| crystal | space group | case | functional | remark | result |
|---|---|---|---|---|---|
| Ni2Ta | Immm, orthorhombic | - | GGA-PBEsol | - | density of states N(E) averaged over approximately E_F ± 0.2 eV 0.446 states/eV per atom; mean Fermi speed 4.106 10⁵ m/s; modulus of rigidity (Hill average) 84.86 GPa; Hill Young's modulus E_H 227.3 GPa; ν (Hill average) 0.339; longitudinal acoustic velocity (polycrystalline average) 5.192 km s⁻¹ |
| OsNb2 | P-3m1, trigonal | - | SCAN+rVV10 | - | density of states N(E) averaged over approximately E_F ± 0.2 eV 0.372 states/eV per atom |
| Mg2Cu3As | R-3m | - | PBEsol+SOC | - | density of states N(E) averaged over approximately E_F ± 0.2 eV 0.266 states/eV per atom |
| ZrTa2W | P4/mmm | - | r²SCAN | - | density of states N(E) averaged over approximately E_F ± 0.2 eV 1.258 states/eV per atom; mean Fermi speed 4.010 10⁵ m/s; free-carrier plasma energy averaged over all directions 5.987 eV; Drude ħω_p (ab-plane component) 6.478 eV; intraband plasma frequency ω_p (E ∥ c) 4.859 eV; ⟨ρλ⟩ (orientational average) 6.421 10⁻¹⁶ Ω m² |
| Al5Nb3 | Cmmm, orthorhombic | - | DFT-LDA | - | density of states N(E) averaged over approximately E_F ± 0.2 eV 0.462 states/eV per atom |
| InPd3Pt4 | I4/mmm, tetragonal | constrained to the Pt4Pd3Al lattice | DFT-LDA | - | density of states N(E) averaged over approximately E_F ± 0.2 eV 1.213 states/eV per atom |
| IrBa | R-3m, rhombohedral | - | BEEF-vdW | - | density of states N(E) averaged over approximately E_F ± 0.2 eV 1.481 states/eV per atom; mean Fermi speed 2.461 10⁵ m/s; free-carrier plasma energy averaged over all directions 2.742 eV; Drude ħω_p (ab-plane component) 3.177 eV; ⟨ρλ⟩ (orientational average) 18.87 10⁻¹⁶ Ω m²; ρλ figure of merit for basal-plane transport 13.45 10⁻¹⁶ Ω m² |
| CsCl-type IrY | - | - | WC | doubtful | density of states N(E) averaged over approximately E_F ± 0.2 eV 0.248 states/eV per atom; mean Fermi speed 2.331 10⁵ m/s |
| FeMn2CrTa2 | C2/m, monoclinic | - | rVV10 | - | density of states N(E) averaged over approximately E_F ± 0.2 eV 1.227 states/eV per atom; spin polarization around the Fermi energy -9.29 %; highest spin magnetic moment among all atomic sites 1.378 μB |
| LaPtGa3 | I4mm | - | N12 | - | density of states N(E) averaged over approximately E_F ± 0.2 eV 0.464 states/eV per atom |
| Au2NiIr2 | R-3m, rhombohedral | constrained to the Ir2Cu2Ni lattice | optPBE-vdW | - | density of states N(E) averaged over approximately E_F ± 0.2 eV 0.890 states/eV per atom |
| FeLa2Ba | R3m, rhombohedral | - | BEEF-vdW | - | density of states N(E) averaged over approximately E_F ± 0.2 eV 1.061 states/eV per atom; mean Fermi speed 2.177 10⁵ m/s |
| AlNiRuTi | F-43m, cubic | - | r²SCAN+rVV10 | - | density of states N(E) averaged over approximately E_F ± 0.2 eV 0.713 states/eV per atom; mean Fermi speed 3.393 10⁵ m/s |
| CaIrPd | Imma | - | DFT-LDA | - | density of states N(E) averaged over approximately E_F ± 0.2 eV 0.576 states/eV per atom |
| half-Heusler PtMgSb | F-43m, cubic | - | MS1 | - | density of states N(E) averaged over approximately E_F ± 0.2 eV 0.400 states/eV per atom; mean Fermi speed 8.323 10⁵ m/s |
| ZnAu2 | Cmc2_1, orthorhombic | - | r²SCAN | - | density of states N(E) averaged over approximately E_F ± 0.2 eV 0.268 states/eV per atom; free-carrier plasma energy averaged over all directions 6.976 eV; ⟨ρλ⟩ (orientational average) 11.89 10⁻¹⁶ Ω m² |